Computed values

According to PET-OMAD-S (machine-learned potential), HgSnZn2Te4 (space group I-4) has a lowest optical-branch frequency at the BZ center (negative for an imaginary mode) of 22.55 cm-1.
At the GGA-PBEsol level, KLu<sub>2</sub>TaO<sub>6</sub> (space group No. 12) shows a K<sub>0</sub> of 119 GPa.
At the r2SCAN-L level, ordered TiIn<sub>0.5</sub>Ga<sub>0.5</sub> (space group No. 123) shows a theoretical electronic band gap of 0.0 eV.
According to GGA-PBEsol, MnNi<sub>7</sub> (space group No. 225) (-2.25% biaxial strain in the (001) plane, other dimensions held) (remark: without LO-TO splitting) has a maximum zone-center phonon frequency (no LO-TO splitting) of 342 cm-1.
At the GGA-PBEsol level, Ba<sub>2</sub>SrMg (space group No. 123) shows a cell volume per atom of 48 Å³ per atom.
According to HISS, Ti<sub>2</sub>CSi MAX phase (remark: without LO-TO splitting) has a maximum zone-center phonon frequency (no LO-TO splitting) of 670 cm-1.
At the BEEF-vdW level, B<sub>6</sub>AlP<sub>5</sub>As<sub>2</sub> (space group No. 160) shows a theoretical electronic band gap of 0.0 eV.
At the r2SCAN+D3(BJ)-ATM level, HgHfCl<sub>6</sub> (space group No. 148) (+1.5% uniaxial strain along [0001]) (remark: without LO-TO splitting) shows a maximum zone-center phonon frequency (no LO-TO splitting) of 341 cm-1.
At the DFT-LDA level, Cu<sub>3</sub>In<sub>4</sub> (space group No. 166) (remark: doubtful: it includes the strain energy of another functional's geometry) shows a ΔH<sub>f</sub> of 0.1 eV per atom.
When BN (hexagonal, P63/mmc) is measured, the band gap is 5.96 eV (indirect). At the HSE level, BN (space group No. 42) shows a theoretical electronic band gap of 4.7 eV.
According to HSE, BeIn2SiN4 (space group I-42m) has a theoretical E<sub>g</sub>^dir of 2.526 eV.
At the r2SCAN+rVV10 level, AlBN<sub>2</sub> (space group No. 6) (+2% uniaxial strain along [100]) (remark: without LO-TO splitting) shows a maximum zone-center phonon frequency (no LO-TO splitting) of 1421 cm-1.